Calculated properties

| formula | symmetry | case | theory | valence band maximum below the vacuum level [eV] |
|---|---|---|---|---|
| NaSc₃O₅(100) surface | C2/m, No. 12 | - | r2SCAN+rVV10 | 5.58 |
| MgNiSi₂O₆(110) surface | P2₁/c, No. 14 | - | r2SCAN+U | 7.18 |
| Ag₂CuO₄(001) surface | I4₁/a, No. 88 | - | r2SCAN+U+rVV10 | 6.80 |
| Bi₃VO₇(001) surface | P1̄, No. 2 | - | DFT (r2SCAN) | 6.20 |
| AgBiMnTeO₆(102̄) surface | P2₁, No. 4 | - | DFT (r2SCAN) | 4.69 |
| KLaTe₂(101̄4) surface | R3̄m, No. 166 | - | r2SCAN+rVV10 | 4.86 |
| BaNiO₂(010) surface | Cmcm, No. 63 | spin-restricted | r2SCAN+rVV10 | 2.39 |
| Zn₂ScTi₂NbO₁₀(102) surface | Pbcm, No. 57 | - | DFT (r2SCAN) | 6.86 |
| Bi₄As₂Se₃(0001) surface | P3̄m1, No. 164 | - | r2SCAN+rVV10 | 5.87 |
| CsAc₃Sb₂S₂(0001) surface | R3̄m, No. 166 | - | r2SCAN+rVV10 | 0.95 |
| PbHgCd₄O₄(BO₃)₂(110) surface | Pnma, No. 62 | - | DFT (r2SCAN) | 5.99 |
| RbMnAs(001) surface | P4/nmm, No. 129 | - | r2SCAN+rVV10 | 1.42 |
| 2H-LaBr2 | P63/mmc | (0001) surface | r2SCAN+D4 | 4.43 |
| Aurivillius-phase SrBi2Ta2O9 | Cmc21 | (100) surface | DFT (r2SCAN) | 7.67 |
| CuInZr₂S₆(001) surface | P2₁/m, No. 11 | - | r2SCAN+rVV10 | 6.04 |
| Na3BO3 | P21/c | (10-2) surface | DFT (r2SCAN) | 3.84 |